Formula & Case & Functional & Remark & Result \\
\hline
B diffusion into the Si-terminated (112) surface of tetragonal MoSi₂ & 1.2 B/nm², most stable site at depth ≤ 2.15 Å → most stable site at 2.15–4.3 Å depth & RPBE on rescaled rev-vdW-DF2 geometries & not checked against measurements; a lower route may have been missed & effective barrier for the overall process, ZPE not included 1.46 eV \\
Cl-terminated Si(001)-(2×1) under +3.0% biaxial strain & reaction SiCl2(g) + Cl* → SiCl3* (insertion in a surface bond) at a surface Si atom, 2.51 nm² supercell & transition-state theory on ωB97M-V//r2SCAN+rVV10 & not checked against measurements & log10 of the rate in s⁻¹ per unoccupied site for gas-phase reactant at 1 Torr crossing the barrier at 400 °C -0.6; log10 of the rate in s⁻¹ per unoccupied site for gas-phase reactant at 1 Torr crossing the barrier at 600 °C -0.1; log10 of the rate in s⁻¹ per unoccupied site for gas-phase reactant at 1 Torr crossing the barrier at 800 °C 0.2; log10 of the rate in s⁻¹ per unoccupied site for gas-phase reactant at 1 Torr crossing the barrier at 1000 °C 0.5; log10 k_ads→TS (k in s⁻¹) at 400 °C 8.1; log10 k_ads→TS (k in s⁻¹) at 600 °C 8.9 \\
dissociation of adsorbed Al(CH₃CH(CH₃)O)(C₂H₅) into adsorbed Al(CH₃CH(CH₃)O) and C₂H₅ on Al-terminated Al₃Ti(110) & - & harmonic transition-state theory on r2SCAN+rVV10//rev-vdW-DF2 & the same calculation in rev-vdW-DF2 missed its lab check on barriers & log10 of the rate constant of the forward reaction in s⁻¹ at 200 °C 3.3; log10 of the rate constant of the forward reaction in s⁻¹ at 300 °C 5.2; log10 of the rate constant of the forward reaction in s⁻¹ at 400 °C 6.4; log10 of the reverse rate constant in s⁻¹ at 300 °C, per site at unit coverages 13.0 \\
gas-phase dissociative ionization e⁻ + ZrCpBr2 → ZrBr2 + Cp⁺ + 2 e⁻ & - & PBE0-D3(BJ)//ωB97X-D3(BJ) & not checked against measurements & thermochemical threshold at 0 K 12.97 eV \\